| compound | space group | method | result |
|---|---|---|---|
| Cd2Pb2P3Sb | C2 | r²SCAN | mean nearest-neighbour (NN) distance of lead for a coordination number of 4 2.702 angstrom |
| Pb3Si3C4Ge2 | Cm | r²SCAN | mean nearest-neighbour (NN) distance of lead for a coordination number of 4 2.587 angstrom |
| Be2SnPbPAs3 | P1 | HSE | mean nearest-neighbour (NN) distance of lead for a coordination number of 4 2.661 angstrom |
| Cu4Hg2PbGeS6Se2 | Cm | r²SCAN | mean nearest-neighbour (NN) distance of lead for a coordination number of 4 2.582 angstrom; mean nearest-neighbour (NN) distance of germanium for a coordination number of 4 2.321 angstrom |